Calculated properties

r²SCAN run on U2In3Sn3 in Pmmm finished: ħω_p = 4.90 eV, root-mean-square Fermi velocity = 6.44 ×10⁵ m/s, resistivity–mean free path product (ρλ) = 14.5 ×10⁻¹⁶ Ω m², lowest Drude plasma frequency = 4.69 eV, largest principal plasma frequency = 5.00 eV, resistivity × MFP along the best axis = 13.7 ×10⁻¹⁶ Ω m²
r²SCAN run on CaLaAgGe in F-43m finished: ħω_p = 3.03 eV, root-mean-square Fermi velocity = 5.48 ×10⁵ m/s, resistivity–mean free path product (ρλ) = 31.7 ×10⁻¹⁶ Ω m²